Calculated properties

[optB88-vdW//rev-vdW-DF2] adlayer of chd on Ru(10-11), 1.59 nm² cell, chd: 1,3-cyclohexadiene (remark: not checked against measurements): mean adsorption energy per adsorbate (negative if bound) (1.3 per nm²) = -2.48 eV, mean adsorption energy per adsorbate (negative if bound) (1.9 per nm²) = -2.52 eV, mean adsorption energy per adsorbate (negative if bound) (3.8 per nm²) = -1.67 eV